hybrid DFT (HSE06) gives ordered Na₀.₅Li₀.₅MnSe₂ (Pm, #6) a calculated band gap of 0.00 eV.